[DFT-PBEsol] tetragonal Ti₂AuCu (110) [#99], 6.8 Å film: work function Φ = 4.44 eV
[PBE0] rhombohedral ordered Ge₂.₅Si₀.₅N₄ [#166]: calculated width of the largest electronic gap close to EF = 4.215 eV, calculated gap between the highest occupied and lowest unoccupied levels = 4.215 eV
[DFT-r2SCAN] rhombohedral KO₃Br [#160]: ε(0) = 6.3; vs experiment: static permittivity 7.3 (298 K, at 2 MHz)
[DFT-r2SCAN] InAlSb2 [R3m], neutral In interstitial, 28-atom cell: calculated width of the largest electronic gap close to EF = 0.762 eV, calculated gap between the highest occupied and lowest unoccupied levels = 0.000 eV
[DFT-PBE] monoclinic InAlSTe [#5]: V/N = 30.0 Å3/atom
[r2SCAN+rVV10] rhombohedral Bi [R-3m], (11-20) surface, 6.9 Å film: VBM depth below vacuum = 4.66 eV
[DFT-r2SCAN] tetragonal Cd₅S₂Se₂Te (100) [#119], 4.3 Å film: VBM depth below vacuum = 5.58 eV
[DFT-PBE] low cristobalite (silica), neutral O vacancy, 24-atom cell: average nearest-neighbor outward relaxation at the defect site = -0.300 angstrom, largest atomic shift in the host crystal = 0.922 angstrom
[DFT-PBEsol] monoclinic HfInC₂ [#10]: mass per unit volume = 10.14 g/cm3, average nearest-neighbor distance ⟨dNN⟩ = 2.313 angstrom, cell parameter a = 5.658 angstrom, unit cell dimension b = 3.364 angstrom, lattice parameter c = 8.193 angstrom, conventional-cell β = 91.23 deg
[PBE+U] AgCrS2 [R3m], neutral S-on-Ag antisite, under -2% of biaxial strain in the (0001) plane, 28-atom cell (remark: doubtful: the moment doesn't fit the electron count, so bands are partly filled on this k-mesh): calculated width of the largest electronic gap close to EF = 1.083 eV, calculated gap between the highest occupied and lowest unoccupied levels = 0.000 eV
[DFT-PBE] TiAu3 [I4/mmm], (100) surface, 8.5 Å film: surface energy per unit area = 1.15 J/m²
[DFT (LDA)] monoclinic SnPtS₄ [#10], freestanding sheet, 4 layers: CBM depth below vacuum = 5.21 eV